Computed values

According to ωB97M-V/SMD//B3LYP-D4 with no outer waters, the aqueous conversion of [In(C2H3O2)3(H2O)3] (octahedral, singlet, ligand bound by 3 carboxyl O) to [In(C2H3O2)3(H2O)] (capped trigonal prismatic, singlet, ligand bound by 6 carboxyl O) (balanced by liquid water; ligand, in any protonation state: acetate) (remark: not checked against measurements) has a standard free energy change ΔG° at 25 °C of -14.8 kJ/mol.
At the LC-ωPBE-D3(BJ)/SMD//B3LYP-D4 with no outer waters level, the aqueous conversion of [Te(H3SiO4)(OH)3] (seesaw, singlet, ligand bound by 1 O, protonated at O ×3) to [TeO(H3SiO4)(OH)] (trigonal pyramidal, singlet, ligand bound by 1 O, protonated at O ×3) (balanced by liquid water; ligand, in any protonation state: silicate) (remark: not checked against measurements) shows a standard free energy change ΔG° at 25 °C of 3.4 kJ/mol.
At the r2SCAN-D4/SMD//B3LYP-D4 with no outer waters level, the aqueous conversion of [Ge(H3SiO4)2(OH)3]⁻ (trigonal bipyramidal, singlet, ligand bound by 2 O, protonated at O ×6) to [Ge(H2SiO4)(H3SiO4)(OH)2]⁻ (tetrahedral, singlet, ligand bound by 2 O, protonated at O ×5) (balanced by liquid water; ligand, in any protonation state: silicate) (remark: not checked against measurements) shows a standard free energy change ΔG° at 25 °C of 6.1 kJ/mol.
According to PBE0-D3(BJ)/SMD//B3LYP-D4 with no outer waters, the aqueous conversion of [CrF3(H2O)2]⁻ (square pyramidal, quintet) to [CrF3(H2O)]⁻ (square planar, quintet) (any H2O consumed or released counted as liquid water) (remark: not checked against measurements) has a standard free energy change ΔG° at 25 °C of -9.2 kJ/mol.
At the LC-ωPBE-D3(BJ)/SMD//B3LYP-D4 with no outer waters level, the aqueous conversion of [Mn(C2H7NO)2(H2O)2]²⁺ (distorted octahedral, sextet, ligand bound by 2 alcohol OH and 2 amine N, protonated at coordinated alcohol O ×2) to [Mn(C2H7NO)2(H2O)3]²⁺ (octahedral, sextet, ligand bound by 1 alcohol OH and 2 amine N, protonated at alcohol O and coordinated alcohol O) (balanced by liquid water; ligand, in any protonation state: ethanolamine) (remark: not checked against measurements) shows a standard free energy change ΔG° at 25 °C of 20.5 kJ/mol.
At the PBE0-D3(BJ)/SMD//B3LYP-D4 with no outer waters level, the aqueous conversion of [Cd(C2H7NO)2(H2O)2]²⁺ (distorted octahedral, singlet, ligand bound by 2 alcohol OH and 2 amine N, protonated at coordinated alcohol O ×2) to [Cd(C2H7NO)2(H2O)]²⁺ (square pyramidal, singlet, ligand bound by 2 alcohol OH and 2 amine N, protonated at coordinated alcohol O ×2) (balanced by liquid water; ligand, in any protonation state: ethanolamine) (remark: not checked against measurements) shows a standard free energy change ΔG° at 25 °C of 3.5 kJ/mol.
According to r2SCAN-D4/SMD//B3LYP-D4 with no outer waters, the aqueous conversion of [TiF(OH)2(H2O)3] (octahedral, doublet) to [TiF(OH)2(H2O)2] (trigonal bipyramidal, doublet) (any H2O consumed or released counted as liquid water) (remark: not checked against measurements) has a standard free energy change ΔG° at 25 °C of 2.2 kJ/mol.
At the r2SCAN-D4/SMD//B3LYP-D4 with no outer waters level, the aqueous conversion of [Pd(C2H3O2)2(H2O)2] (square planar, singlet, ligand bound by 2 carboxyl O) to [Pd(C2H3O2)2(H2O)] (square planar, singlet, ligand bound by 3 carboxyl O) (balanced by liquid water; ligand, in any protonation state: acetate) (remark: not checked against measurements) shows a standard free energy change ΔG° at 25 °C of 15.4 kJ/mol.
According to ωB97M-V/SMD//B3LYP-D4 with 12 explicit outer waters and a learned potential's vibrations, the aqueous conversion of [Cd(H3SiO4)(OH)(H2O)4] (octahedral, singlet, ligand bound by 1 O, protonated at O ×3) to [Cd(H3SiO4)(OH)(H2O)3] (trigonal bipyramidal, singlet, ligand bound by 1 O, protonated at O ×3) (balanced by liquid water; ligand, in any protonation state: silicate) (remark: not checked against measurements; unsure by about 10 kJ/mol) has a standard free energy change ΔG° at 25 °C of 32.0 kJ/mol.
According to r2SCAN-D4/SMD//B3LYP-D4 with no outer waters, the aqueous conversion of [La(C2H4NO2)(OH)(H2O)7]⁺ (tricapped trigonal prismatic, singlet, ligand bound by 1 carboxyl O) to [La(C2H4NO2)(OH)(H2O)3]⁺ (octahedral, singlet, ligand bound by 1 amine N and 1 carboxyl O) (balanced by liquid water; ligand, in any protonation state: glycinate) (remark: not checked against measurements) has a standard free energy change ΔG° at 25 °C of 7.0 kJ/mol.
At the LC-ωPBE-D3(BJ)/SMD//B3LYP-D4 with no outer waters level, the aqueous conversion of [Pt(SO4)2(H2O)2]²⁻ (square planar, singlet, ligand bound by 2 sulfuryl O) to [Pt(SO4)2]²⁻ (square planar, singlet, ligand bound by 4 sulfuryl O) (balanced by liquid water; ligand, in any protonation state: sulfate) (remark: not checked against measurements) shows a standard free energy change ΔG° at 25 °C of 12.1 kJ/mol.
At the LC-ωPBE-D3(BJ)/SMD//B3LYP-D4 with no outer waters level, the aqueous conversion of [Y(C6H4O2)2(H2O)4]⁻ (square antiprismatic, singlet, ligand bound by 4 phenolic O) to [Y(C6H4O2)2(H2O)3]⁻ (pentagonal bipyramidal, singlet, ligand bound by 4 phenolic O) (balanced by liquid water; ligand, in any protonation state: catecholate) (remark: not checked against measurements) shows a standard free energy change ΔG° at 25 °C of -14.4 kJ/mol.